Calculated properties

We ran r2SCAN on an In atom (bonded to 6 O at 2.15 to 2.24 Å) in amorphous In-Ga-Zn oxide (In:Ga:Zn = 4:1:1) (defect-free, quenched sample 6) (remark: such values missed their lab check, which had only other elements; a learned potential made the glass) and found that its quadrupole coupling C_Q of ¹¹⁵In is 73 MHz and its field-gradient asymmetry η is 0.83.
When an In atom (bonded to 6 O at 2.09 to 2.36 Å) in amorphous In-Ga mixed oxide with a molar In-to-Ga ratio of 3:1 (defect-free, quenched sample 8) is calculated with HSE06 on r2SCAN geometries (remark: such values missed their lab check, which had only other elements; a learned potential made the glass), the quadrupole coupling C_Q of ¹¹⁵In is -223 MHz.
We ran LAK on r2SCAN geometries on an In atom (bonded to 4 O; 3.42 Å from the defect) at an O vacancy holding one H (charge +1; as H on metal; the missing O was bonded to 4 In; nearest metals In at 2.1 Å, In at 2.1 Å, In at 2.4 Å, In at 2.5 Å and Ga at 3.4 Å) in amorphous In-Ga mixed oxide with a molar In-to-Ga ratio of 2:1 (remark: such values missed their lab check, which had only other elements; a learned potential made the glass) and found that its quadrupole coupling C_Q of ¹¹⁵In is -152 MHz.
When an In atom (bonded to 6 O at 2.05 to 2.40 Å) in amorphous In-Ga mixed oxide with a molar In-to-Ga ratio of 1:2 (defect-free, quenched sample 8) is calculated with HSE06 on r2SCAN geometries (remark: such values missed their lab check, which had only other elements; a learned potential made the glass), the quadrupole coupling C_Q of ¹¹⁵In is -311 MHz.
We ran LAK on r2SCAN geometries on an In atom (with a share of the trapped electrons; neighbours O at 2.17, 2.28, 2.36, 2.36 and 2.37 Å; nearest metal In at 2.85 Å; 2.47 Å from the defect) at interstitial H (charge -1; as a hydroxyl; nearest metals Zn at 2.3 Å, In at 2.5 Å, Zn at 2.5 Å, In at 2.7 Å and In at 3.0 Å) in amorphous In-Ga-Zn oxide (In:Ga:Zn = 3:1:1) (remark: such values missed their lab check, which had only other elements; a learned potential made the glass; metals trap two of the electrons, and in HSE06 such forms are almost never as stable as charge +1) and found that its quadrupole coupling C_Q of ¹¹⁵In is -194 MHz and its field-gradient asymmetry η is 0.57.
When an In atom (bonded to 6 O; 3.50 Å from the defect) at interstitial H (charge +1; as a hydroxyl; nearest metals In at 2.4 Å, In at 2.4 Å, In at 2.5 Å, In at 2.7 Å and In at 3.5 Å) in amorphous In2O3 is calculated with LAK on r2SCAN geometries (remark: such values missed their lab check, which had only other elements; a learned potential made the glass; the structure isn't a minimum in HSE06), the quadrupole coupling C_Q of ¹¹⁵In is -103 MHz.
We ran HSE06 on r2SCAN geometries on an In atom (bonded to 5 O at 2.11 to 2.24 Å) in amorphous In-Ga oxide (In:Ga = 1:1) (defect-free, quenched sample 7) (remark: such values missed their lab check, which had only other elements; a learned potential made the glass) and found that its quadrupole coupling C_Q of ¹¹⁵In is 250 MHz.
When an In atom (bonded to 5 O; to 6 O without the defect; 2.70 Å from the defect) at an O vacancy holding one H (charge -1; as H on metal; the missing O was bonded to 3 In and 1 Zn; nearest metals In at 1.6 Å, In at 2.0 Å, Zn at 2.3 Å, In at 2.7 Å and In at 3.6 Å) in amorphous In-Zn mixed oxide with a molar In-to-Zn ratio of 1:3 is calculated with LAK on r2SCAN geometries (remark: such values missed their lab check, which had only other elements; a learned potential made the glass; it may ionize in a larger cell; metals trap two of the electrons, and in HSE06 such forms are almost never as stable as charge +1), the quadrupole coupling C_Q of ¹¹⁵In is -243 MHz.